DFT results

DD-r2SCAN gives C on Al's site next to a vacancy of Al in α-Al2O3 (R-3c) (in its lowest form at each charge) (remark: the spin is unsure; the supercell may bias an open shell's anisotropy; not checked against measurements) a dE_f/dε for biaxial strain in the (001) plane, tension positive, q = 0 of 39 meV/%, a strain derivative of the defect formation energy for uniaxial stress along [100] (tensile strain positive), charge state 0, minimum over defect orientations of 3 meV/% and a strain derivative of the defect formation energy for uniaxial stress along [100] (tensile strain positive), charge state 0, maximum over defect orientations of 34 meV/%. HSE06 gives Ge on Zr's site next to Nb on Zr's site in monoclinic ZrO2 (P21/c) (in its lowest form at each charge) (remark: the supercell may bias an open shell's anisotropy; not checked against measurements) a change in formation energy per unit tensile biaxial strain in the (001) plane for charge state -2 with the Fermi level at the valence band maximum of -163 meV/% and a dE_f/dε (uniaxial stress ∥ [100], tensile ε > 0, q = -2, EF = E_VBM) of -126 meV/%. HSEsol predicts that Mg on Si's site next to Sn on Si's site in alpha-quartz SiO2 (P3221) (in its lowest form at each charge) (remark: the supercell may bias an open shell's anisotropy; not checked against measurements) has a change in formation energy per unit tensile biaxial strain in the (001) plane for charge state -1 with the Fermi level at the valence band maximum of -108 meV/%, a rate of change of the formation energy with uniaxial-stress tensile strain along [100], q = -1, Fermi energy at the valence band edge, lowest value over orientations of -74 meV/% and an upper limit over orientations of the formation energy vs. tensile strain slope, uniaxial stress along [100], charge -1, Fermi energy at the valence band edge of -25 meV/%. DD-r2SCAN gives the In-C pair (In_Hf–C_O) in baddeleyite-type hafnium oxide (lowest-energy configuration for each charge state) (remark: the supercell may bias an open shell's anisotropy; not checked against measurements) a dE_f/dε for biaxial strain in the (001) plane, tension positive, q = 0 of -100 meV/% and a ∂E_form/∂ε for [100] uniaxial loading with free lateral relaxation, tensile strain positive, charge 0 of -85 meV/%.